At the transition-state theory on r2SCAN+rVV10 level, the reaction Ru(EtCp)(dmpd) → Ru(dmpd)* + EtCp* (Ru(EtCp)(dmpd) = (2,4-dimethylpentadienyl)(ethylcyclopentadienyl)ruthenium) at a full inhibitor layer of butanal (bound by butanal → C4H7O* + ½ H2; 5.6 per nm²) on bare TiN(100) slab (supercell area 1.78 nm², p_gas = 10 Pa) (remark: not checked against measurements; a surface atom is drawn up, over an unknown barrier; from a constrained structure, not a true saddle; with estimated vibrations) shows a log10 of the prefactor of the reaction from the adsorbed state in s⁻¹ (250 °C) of 13.9 and a log10 of the rate constant of the reaction from the adsorbed state in s⁻¹ (250 °C) of -49.1.
At the transition-state theory on r2SCAN+rVV10 level, the reaction O-H* + Ru(C6H6)(chd) → O-Ru(chd)(C6H6·H)* (Ru(C6H6)(chd) = (benzene)(1,3-cyclohexadiene)ruthenium) on a-HfO2 (6.7 OH/nm²) (supercell area 1.19 nm², p_gas = 10 Pa) (remark: this method missed its lab check on sticking probabilities; a lower path may exist; one patch of a glass that a learned potential made; with estimated vibrations) shows a log10 of the prefactor of the reaction from the adsorbed state in s⁻¹ (250 °C) of 11.5 and a log10 of the rate constant of the reaction from the adsorbed state in s⁻¹ (250 °C) of -6.4.
According to transition-state theory on r2SCAN+rVV10, the reaction AlMe2(OiPr) → AlMe(OiPr)* + Me* (AlMe2(OiPr) = isopropoxodimethylaluminium) at a full inhibitor layer of acetylacetone (enol) (bound by Hacac → C5H7O2* + ½ H2; 2.5 per nm²) on pristine Ru(0001) (supercell area 1.57 nm², p_gas = 10 Pa) (remark: not checked against measurements; the inhibitors move aside, over an unknown barrier; with estimated vibrations) has a log10 of the prefactor of the reaction from the adsorbed state in s⁻¹ (250 °C) of 13.1 and a log10 of the rate constant of the reaction from the adsorbed state in s⁻¹ (250 °C) of 1.6.
At the transition-state theory on r2SCAN+rVV10 level, the reaction Ru(EtCp)* + H2 → RuH* + EtCpH on methylated amorphous SiO2 (a model of SiOCH), with 2.8 Si-CH3 and 1.4 OH per nm², carrying the product of O-H* + Ru(EtCp)(dmpd) → O-Ru(EtCp)* + Hdmpd (supercell area 1.45 nm², p_gas = 10 Pa) (remark: not checked against measurements; from a constrained structure, not a true saddle; one patch of a glass that a learned potential made; the precursor's own reaction is doubtful; the slab may have a lower form; with estimated vibrations) shows a log10 of the prefactor of the reaction from the adsorbed state in s⁻¹ (250 °C) of 13.1 and a log10 of the rate constant of the reaction from the adsorbed state in s⁻¹ (250 °C) of 6.2.
At the transition-state theory on r2SCAN+rVV10 level, the reaction [C11H19O2]* + Ru(tmm)(CO)3 → [C11H19O2]Ru(tmm)(CO)2* + CO (Ru(tmm)(CO)3 = tricarbonyl(trimethylenemethane)ruthenium) at a full inhibitor layer of 2,2,6,6-tetramethyl-3,5-heptanedione (enol) (bound by Hthd + NH2* → C11H19O2* + NH3; 1.7 per nm²), less one molecule per cell, on a-Si3N4 slab terminated by NH2 (4.3 nm⁻²) and NH (4.3 nm⁻²) (supercell area 1.16 nm², p_gas = 10 Pa) (remark: not checked against measurements; an unconfirmed saddle; its edge-sharing tetrahedra may be unusually reactive; one patch of a glass that a learned potential made; the reference layer relaxed to a lower form; the slab has a lower form; with estimated vibrations) shows a log10 of the prefactor of the reaction from the adsorbed state in s⁻¹ (250 °C) of 13.5 and a log10 of the rate constant of the reaction from the adsorbed state in s⁻¹ (250 °C) of -8.3.
According to transition-state theory on r2SCAN+rVV10, the reaction O-[C10H23Si]* + MoCl5 → O-MoCl4* + [C10H23Si]Cl at a full inhibitor layer of (dimethylamino)dimethyl(octyl)silane (bound by SiMe2(nOct)(NMe2) + H* → SiC10H23* + C2H7N; 2.7 per nm²), less one molecule per cell, on amorphous Al2O3 with 7.2 OH per nm² (1.11 nm² cell, gas at 10 Pa) (remark: not checked against measurements; an unconfirmed saddle; energies may be too low, as the slab itself rearranged; one patch of a glass that a learned potential made; the slab has a lower form; with estimated vibrations) has a log10 of the prefactor of the reaction from the adsorbed state in s⁻¹ (400 °C) of 11.3 and a log10 of the rate constant of the reaction from the adsorbed state in s⁻¹ (400 °C) of 3.7.
According to transition-state theory on r2SCAN+rVV10, the reaction HfI4 → HfI3* + I* at a full inhibitor layer of bis(dimethylamino)dimethylsilane (bound by SiMe2(NMe2)2 → SiC4H12N* + C2H6N*; 1.3 per nm²), less one molecule per cell, on pristine W(110) (supercell area 1.48 nm², p_gas = 10 Pa) (remark: not checked against measurements; with estimated vibrations) has a log10 of the prefactor of the reaction from the adsorbed state in s⁻¹ (250 °C) of 13.1 and a log10 of the rate constant of the reaction from the adsorbed state in s⁻¹ (250 °C) of 13.0.
According to transition-state theory on r2SCAN+rVV10, the reaction Ru(tmm)(CO)3 → Ru(tmm)(CO)2* + CO (Ru(tmm)(CO)3 = tricarbonyl(trimethylenemethane)ruthenium) at a full inhibitor layer of butanethiol (bound by BuSH + OH* → C4H9S* + H2O; 3.0 per nm²) on hydroxylated ZrO2(-111) in the monoclinic phase, with 4.5 bridging OH/nm² (supercell area 1.33 nm², p_gas = 10 Pa) (remark: not checked against measurements; an unconfirmed saddle; with estimated vibrations) has a log10 of the prefactor of the reaction from the adsorbed state in s⁻¹ (250 °C) of 12.9 and a log10 of the rate constant of the reaction from the adsorbed state in s⁻¹ (250 °C) of -5.3.
According to transition-state theory on r2SCAN+rVV10, the reaction SiH3(NiPr2) → SiH3* + NiPr2* (SiH3(NiPr2) = (diisopropylamino)silane) on pristine Mo(110) (supercell area 1.12 nm², p_gas = 10 Pa) (remark: this method missed its lab check on sticking probabilities; with estimated vibrations) has a log10 of the prefactor of the reaction from the adsorbed state in s⁻¹ (250 °C) of 12.9 and a log10 of the rate constant of the reaction from the adsorbed state in s⁻¹ (250 °C) of 7.2.
At the transition-state theory on r2SCAN+rVV10 level, the reaction iPrOH → C3H7O* + H* (by C-H scission; iPrOH = isopropanol) on pristine Cu(111) (supercell area 0.88 nm², p_gas = 10 Pa) (remark: this method missed its lab check on sticking probabilities; a structure isn't fully relaxed; with estimated vibrations) shows a log10 of the prefactor of the reaction from the adsorbed state in s⁻¹ (250 °C) of 12.8 and a log10 of the rate constant of the reaction from the adsorbed state in s⁻¹ (250 °C) of 1.5.